Computed values

1. orthorhombic WMoSi4 (0 1 0) in Cmmm, No. 65, 3.9-Å-thick slab: GGA-PBE electronic density of states near the Fermi level (within about 0.2 eV) 1.126 states/eV per atom
2. monoclinic ZrSnS2Se2 in P2/m, No. 10, isolated sheet, 1 layer thick: rev-vdW-DF2 electronic density of states near the Fermi level (within about 0.2 eV) 0.177 states/eV per atom